Calculated properties

At the DFT-LDA level, Sr4HfZrTi2O12 [I4/mmm] (remark: doubtful: it includes the strain energy of another functional's geometry) shows an energy of mixing from Sr2HfTiO6 and Sr2ZrTiO6 in the P4/mmm structure of 0.049 meV/atom.